[DFT-r2SCAN] CaLiAs (Pnma, No. 62): a-axis lattice thermal conductivity at 300 K (r2SCAN, phonon BTE) = 5.64 W m⁻¹ K⁻¹, κ_lat,b (300 K, BTE, r2SCAN) = 6.21 W m⁻¹ K⁻¹, lattice thermal conductivity along the c axis at 300 K (BTE, r2SCAN) = 4.04 W m⁻¹ K⁻¹, κ-weighted median phonon MFP (r2SCAN, BTE, 300 K) = 24.2 nm, κ_L (avg., isotopically pure, 300 K, r2SCAN-BTE) = 5.35 W m⁻¹ K⁻¹, proportion of heat-carrying phonon scattering due to four-phonon interactions in an r2SCAN BTE calculation at 300 K = 11.0 %
[DFT-r2SCAN] ZnNd2BaS5 (I4/mcm, No. 140): a-axis lattice thermal conductivity at 300 K (r2SCAN, phonon BTE) = 1.42 W m⁻¹ K⁻¹, κ_lat,b (300 K, BTE, r2SCAN) = 1.42 W m⁻¹ K⁻¹, lattice thermal conductivity along the c axis at 300 K (BTE, r2SCAN) = 1.37 W m⁻¹ K⁻¹, κ-weighted median phonon MFP (r2SCAN, BTE, 300 K) = 19.1 nm, κ_L (avg., isotopically pure, 300 K, r2SCAN-BTE) = 1.41 W m⁻¹ K⁻¹, proportion of heat-carrying phonon scattering due to four-phonon interactions in an r2SCAN BTE calculation at 300 K = 9.0 %
[DFT-r2SCAN] skutterudite Ru4CeAs12 (remark: without scattering by electrons or spins; metallic, and in good metals electrons carry most of the heat; the lattice part leaves out scattering by electrons, so may be too high): a-axis lattice thermal conductivity at 300 K (r2SCAN, phonon BTE) = 6.58 W m⁻¹ K⁻¹, κ_lat,b (300 K, BTE, r2SCAN) = 6.58 W m⁻¹ K⁻¹, lattice thermal conductivity along the c axis at 300 K (BTE, r2SCAN) = 6.58 W m⁻¹ K⁻¹, κ_L (avg., isotopically pure, 300 K, r2SCAN-BTE) = 6.70 W m⁻¹ K⁻¹, largest eigenvalue of κ_lat (r2SCAN, phonon BTE, T = 300 K) = 6.58 W m⁻¹ K⁻¹
[DFT-r2SCAN] HgMgSi2P4 (I-4, No. 82): a-axis lattice thermal conductivity at 300 K (r2SCAN, phonon BTE) = 7.39 W m⁻¹ K⁻¹, κ_lat,b (300 K, BTE, r2SCAN) = 7.39 W m⁻¹ K⁻¹, lattice thermal conductivity along the c axis at 300 K (BTE, r2SCAN) = 6.70 W m⁻¹ K⁻¹, κ-weighted median phonon MFP (r2SCAN, BTE, 300 K) = 179.4 nm, κ_L (avg., isotopically pure, 300 K, r2SCAN-BTE) = 7.26 W m⁻¹ K⁻¹, proportion of heat-carrying phonon scattering due to four-phonon interactions in an r2SCAN BTE calculation at 300 K = 15.7 %
[DFT-r2SCAN] CdMgSi2P4 (I-4, No. 82): a-axis lattice thermal conductivity at 300 K (r2SCAN, phonon BTE) = 13.95 W m⁻¹ K⁻¹, κ_lat,b (300 K, BTE, r2SCAN) = 13.95 W m⁻¹ K⁻¹, lattice thermal conductivity along the c axis at 300 K (BTE, r2SCAN) = 12.63 W m⁻¹ K⁻¹, κ-weighted median phonon MFP (r2SCAN, BTE, 300 K) = 284.4 nm, κ_L (avg., isotopically pure, 300 K, r2SCAN-BTE) = 13.87 W m⁻¹ K⁻¹, proportion of heat-carrying phonon scattering due to four-phonon interactions in an r2SCAN BTE calculation at 300 K = 7.4 %
[r2SCAN+rVV10] Mg5Te4S (I-4m2, No. 119): a-axis lattice thermal conductivity at 300 K (r2SCAN, phonon BTE) = 8.63 W m⁻¹ K⁻¹, κ_lat,b (300 K, BTE, r2SCAN) = 8.63 W m⁻¹ K⁻¹, lattice thermal conductivity along the c axis at 300 K (BTE, r2SCAN) = 5.59 W m⁻¹ K⁻¹, κ-weighted median phonon MFP (r2SCAN, BTE, 300 K) = 87.9 nm, κ_L (avg., isotopically pure, 300 K, r2SCAN-BTE) = 7.90 W m⁻¹ K⁻¹, proportion of heat-carrying phonon scattering due to four-phonon interactions in an r2SCAN BTE calculation at 300 K = 16.0 %
[r2SCAN+rVV10] InZnSbTe (R3m, No. 160): a-axis lattice thermal conductivity at 300 K (r2SCAN, phonon BTE) = 7.04 W m⁻¹ K⁻¹, κ_lat,b (300 K, BTE, r2SCAN) = 7.04 W m⁻¹ K⁻¹, lattice thermal conductivity along the c axis at 300 K (BTE, r2SCAN) = 7.76 W m⁻¹ K⁻¹, κ-weighted median phonon MFP (r2SCAN, BTE, 300 K) = 97.1 nm, κ_L (avg., isotopically pure, 300 K, r2SCAN-BTE) = 7.37 W m⁻¹ K⁻¹, proportion of heat-carrying phonon scattering due to four-phonon interactions in an r2SCAN BTE calculation at 300 K = 18.3 %
[DFT-r2SCAN] rhombohedral Al4C3 (R-3m, No. 166): a-axis lattice thermal conductivity at 300 K (r2SCAN, phonon BTE) = 28.51 W m⁻¹ K⁻¹, κ_lat,b (300 K, BTE, r2SCAN) = 28.51 W m⁻¹ K⁻¹, lattice thermal conductivity along the c axis at 300 K (BTE, r2SCAN) = 28.24 W m⁻¹ K⁻¹, κ-weighted median phonon MFP (r2SCAN, BTE, 300 K) = 53.8 nm, κ_L (avg., isotopically pure, 300 K, r2SCAN-BTE) = 28.47 W m⁻¹ K⁻¹, proportion of heat-carrying phonon scattering due to four-phonon interactions in an r2SCAN BTE calculation at 300 K = 4.1 %